1. OH-terminated m-HfO2(-111) (terminal OH: 2.3 nm⁻², bridging OH: 2.3 nm⁻²), surface Hf atom (bonded to 6 O, and to O of the adsorbate; 1.9 Å below the adsorbate-free surface's top heavy atom) beside reacted SOCl2 (split into ClOS (on Hf and O) and Cl (on Hf)), adsorption density 0.76 nm⁻²: HSE06 ΔSCF on r²SCAN+rVV10 geometries (remark: its lab check passed, but had no case like this; its calibration, in a metal, may not carry over; other products may be lower; less sure for a transition metal in a compound) Hf 4f7/2 binding energy (referenced to the vacuum level of the adsorbate-free surface, calibrated to one measured line) 21.47 eV